First-principles data

At the r²SCAN+rVV10 level, orthorhombic AlF6RbZn [Imma] shows an E_f of -3.4 eV atom⁻¹.